Computed values

- Na3CrPu2Te6 [C2/m]: r2SCAN+rVV10 mean Bader charge (Na) 0.85 e, mean Bader charge (Cr) 1.09 e, mean Bader charge (Pu) 1.59 e, mean Bader charge (Te) -1.13 e